Calculated properties

Nb₄V₂Mo₃ intermetallic (P3̄m1, trigonal) / revTPSS / calculated band gap: 0.00 eV
Zr4AlN5 (R-3m) / r2SCAN / density of states within about 0.2 eV of the Fermi level: 0.222 states/eV per atom
Au₆In₂Sn intermetallic (C2/m, monoclinic) / r2SCAN / density of states within about 0.2 eV of the Fermi level: 0.286 states/eV per atom
Fe₇Co intermetallic (I4/mmm, tetragonal) / EAM (force field) / volume: 11.6 Å³/atom
ordered GeS₁.₅Se₀.₅ (Cm, monoclinic) / HLE17 / electron effective mass: 0.74 m_e
cobalt ruthenium silicide (Co₄RuSi₅) (P4/m, tetragonal) / PBEsol / volume: 10.8 Å³/atom
indium niobate (InNbO₄) (P2/c, monoclinic), [010] axis strained uniaxially by +1% / r2SCAN / onset of strong absorption (10 per μm): 4.201 eV / reflectance at 589 nm: 15.62 % / refractive index at 589 nm: 2.307 / extinction coefficient at 589 nm: 0.000 / refractive index at 193 nm: 1.930 / extinction coefficient at 193 nm: 1.312
Na3AuTe2 (I4132), +3.6% uniaxial strain along [111], other dimensions held / HSE06 / mean distance to the nearest neighbour: 2.904 Å / shortest distance from Na to its first shell of neighbours: 3.198 Å / longest distance from Na to its first shell of neighbours: 3.660 Å
β-magnesium pyrovanadate, [010] axis strained uniaxially by -0.5% / r2SCAN (remark: doubtful) / hole mass (harmonic mean over directions): 2.539 m_e
CaLa2CoBi (Imma), -0.5% biaxial strain in the (001) plane / r2SCAN / longest distance from Bi to its first shell of neighbours: 3.818 Å / strain normal to the (001) plane: 0.326 %
Sr4Zr3O10 (I4/mmm), +2% uniaxial strain along [100] / SCAN / electron effective mass: 0.54 m_e
S1 Se1 Si1 (P2₁/c, monoclinic), [001] axis strained uniaxially by +1% / HSE06+D3 / longest distance from S to its first shell of neighbours: 2.133 Å / mean transverse strain: -0.238 %